DFT results

## SnAu₂Te₃ (Cmc2₁)
r2SCAN results
D(E) averaged from about 0.4 eV below to about 0.4 eV above EF: 0.288 states/eV per atom

## IrCoSb₂O₈ (P1̄)
PBEsol results
D(E) averaged from about 0.4 eV below to about 0.4 eV above EF: 0.498 states/eV per atom

## AlV₃N₂ (P6₃/mmc)
r2SCAN+rVV10 results
D(E) averaged from about 0.4 eV below to about 0.4 eV above EF: 0.831 states/eV per atom

## GaAlCu₃NiHf₂ (P3m1), pressure: 7.5 GPa
vdW-DF3-opt2 results
D(E) averaged from about 0.4 eV below to about 0.4 eV above EF: 0.423 states/eV per atom

## Al₂In₄N₅As (P3m1), in the unit cell of In₄Ga₂N₅As
HSE06 results
D(E) averaged from about 0.4 eV below to about 0.4 eV above EF: 0.099 states/eV per atom

## CoOsZr₂ (R3̄m)
HISS results
remark: not the ground state
D(E) averaged from about 0.4 eV below to about 0.4 eV above EF: 0.373 states/eV per atom
maximum spin magnetic moment on a single atom: 1.858 μ_B

## Ga₃B₄N₄P₃ (R3m), in the unit cell of Al₃B₄N₄P₃
r2SCAN+rVV10 results
D(E) averaged from about 0.4 eV below to about 0.4 eV above EF: 0.094 states/eV per atom

## Sn₂Au₅Cu₅ (P2), pressure: 5 GPa
BEEF-vdW results
D(E) averaged from about 0.4 eV below to about 0.4 eV above EF: 0.278 states/eV per atom